First-principles data

DFT (r2SCAN) predicts that ZrInMgN3 (No. 160) has a density of 5.51 g/cm³, an energy above competing phases of 120 meV/atom and a cohesive energy of 5.01 eV/atom.
DFT (r2SCAN) predicts that CrAcGe3 (No. 194) has a net magnetic moment of 0.00 μB per atom.
r²SCAN+U predicts that FeMn2F6 (No. 136) has a formation energy of -2.81 eV per atom.
r²SCAN+rVV10 predicts that Mn5Si3-type Cr5Si3 has a formation energy of -0.23 eV per atom. Experiment gives Cr5Si3 (I4/mcm) a formation enthalpy of -270 kJ/mol.